Calculated properties

## FeV$_2$O$_6$ [P4$_2$nm]
r²SCAN+U results
net moment: 0.00 μB per atom

## rock-salt RbBr [Fm-3m]
r²SCAN+rVV10 results
elastic constant (C11): 40.4 GPa
elastic constant (C12): 3.5 GPa
elastic constant (C44): 3.6 GPa
experimental value: C11 = 31.85 GPa (rock salt, single crystal), C12 = 4.672 GPa (300 K), C44 = 3.8 GPa (NaCl type, single crystal, 298 K)

## PuGa [Immm]
r²SCAN results
mean Bader basin volume (Pu): 22.8 Å³
mean Bader basin volume (Ga): 21.7 Å³

## CsGeVI$_6$ [C2]
r²SCAN+U+rVV10 results
electron density of states mass: 6.9 m_e
effective density of conduction states at 300 K: 4.5e+20 per cm³
distance to the next conduction band of its spin: 1.26 eV
distance to the conduction bottom of the other spin: 1.62 eV
hole mass: 1.9 m_e
hole density of states mass: 2.1 m_e